Calculated properties

Crystal	Space group	Case	Theory	Remark	E_form [eV/atom]
orthorhombic ordered W0.5Mo0.5S0.5Se1.5	Pmn21, No. 31	-	r²SCAN+D3(BJ)	-	-0.77
triclinic ordered Ga0.2Al0.8As0.2Sb0.8	P1, No. 1	-	PBE	doubtful: it relaxed to a cell whose proportions differ from the given one's by over 8%	-0.21
monoclinic AlSc5N6	P2/m, No. 10	-	PBE	doubtful: it includes the strain energy of another functional's geometry	-1.73
tetragonal Ni5FeCoMn	P4/mmm, No. 123	-	r²SCAN	doubtful: it includes the strain energy of another functional's geometry	-0.05
orthorhombic ordered W0.5Mo0.5S0.5Te1.5	Imm2, No. 44	-	SCAN	doubtful: it includes the strain energy of another functional's geometry	-0.28
Na2PdH4	I4/mmm	-	PBE	-	-0.25
NbSbO5	Cmc21	-	PBE	doubtful: it includes the strain energy of another functional's geometry	-1.92
ZrNBr	Pmmn	sheet, 1 layer	PBE+D3(BJ)	-	-1.75